Calculations on the (110) surface of Hf2RuRh [Fm-3m] (9.1 Å film) with HSE (remark: doubtful: it includes the strain energy of another functional's geometry) yield a surface energy of 1.79 J/m2.
Calculations on an atomically thin sheet of W2Se3Te [#6] (2 layers thick) with r²SCAN+D3(BJ) (remark: doubtful) yield a work function of 5.25 eV.
With LDA, we obtain for the (010) face of Hg4CdSeTe4 [#44] (6.8 Å thin film) a calculated smallest direct gap of 0.549 eV.
Calculations on a neutral Se-on-Pt antisite defect (site 3 of 3) in Pt3VSSe7 [#6] (24-atom supercell) with LDA yield a density of states within about 0.4 eV of the Fermi level of 0.384 states/eV per atom, a spin polarisation near the Fermi level of 36.55 %, a net spin moment of the cell of 2.832 μB and a largest spin moment on one atom of 1.569 μB.
With HSE, we obtain for the (010) face of GaMg2Ge [#11] (4.0 Å thin film) (remark: doubtful: it includes the strain energy of another functional's geometry) a surface energy of 0.66 J/m2.
Calculations on Al substituting for Sb (site 1 of 2) in Ca8BiSb5 [I-4] (1 in 10) with SCAN yield a density of states within about 0.4 eV of the Fermi level of 0.330 states/eV per atom.
Calculations on ZrAuGa [Pnma] with r²SCAN+D3(BJ) yield a volume of 17.7 Å³/atom.
With PBEsol+SOC, we obtain for Co substituting for Re in ReSTe [I-4m2] (1 in 8) (remark: doubtful: the moment doesn't fit the electron count, so bands are partly filled on this k-mesh) a net spin moment of the cell of 1.172 μB, a largest spin moment on one atom of 0.762 μB and a largest orbital moment on one atom, in size of 0.014 μB.
Calculations on the (10-10) face of Al6IrSi2 [#189] (17.3 Å thin film) with HSE (remark: doubtful) yield a work function of 3.72 eV.
Calculations on Hf2Pt8AlNi5 [P1] (far pair) with PET-OMat-S (machine-learned potential) (remark: doubtful: the cells may differ in a second way, such as a distortion that only some of them made, so their differences needn't come from the stated change) yield an interaction energy of the pair (negative for attraction) of 1.205 eV.
Calculations on ThNAt [#129] with rVV10 yield a bulk modulus of 39 GPa.
Calculations on the (110) face of GaCuGe [#216] (6.1 Å thin film) with r²SCAN+SOC yield a work function of 4.70 eV.